Calculated properties

Q: What does HSE06 give for isolated Ti adatom on an unsupported 1T-HfS2 monolayer (remark: such sites, shapes and spins missed their lab check)?
A: The height of the Ti atom above the sheet's outer atomic plane (charge +1) is 0.99 Å, the Bader charge of the Ti atom (charge +1) is 1.32 e, the net spin moment (charge 0) is 2 μB, the distance from the Ti atom to its nearest neighbour, S (charge 0) is 2.35 Å, the height of the Ti atom above the sheet's outer atomic plane (charge 0) is 0.93 Å and the Bader charge of the Ti atom (charge 0) is 1.29 e.

Task: estimate the HSE06 result for a single Ti adatom on 4% biaxially tensile-strained freestanding monolayer 2H-WS2 (remark: such sites, shapes and spins missed their lab check).
Answer: height of the Ti atom above the sheet's outer atomic plane (charge +1) 1.48 Å, Bader charge of the Ti atom (charge +1) 1.27 e, net spin moment (charge 0) 0.0 μB, distance from the Ti atom to its nearest neighbour, S (charge 0) 2.13 Å and Bader charge of the Ti atom (charge 0) 1.43 e